DFT results

We ran r2SCAN+rVV10 on the reaction BuSH → SBu* + H* (by S-H scission; BuSH = butanethiol) on clean Ru(0001) (1.01 nm² periodic slab model) (remark: this method missed its lab check on barriers) and found that its activation energy from the adsorbed state is 0.12 eV and its saddle-point energy relative to the isolated reactants is -1.96 eV. We ran r2SCAN+rVV10 on the etch step (*O)2SiF2 + COF2(g) → (*O)SiF3 + *OCOF (COF2 breaking the Si-O back bond) on F/SiO₂(0001) (α-quartz, F coverage 9.7 nm⁻²) (lateral cell size: 1.44 nm²) (remark: this method missed its lab check on barriers) and found that its activation barrier relative to the adsorbed reactants is 2.14 eV, its ΔE_TS vs. isolated reactants is 1.85 eV, its ΔE‡_rev is 1.40 eV and its ΔE‡_overall (maximum of E_j − E_i with state j after state i) is 2.14 eV.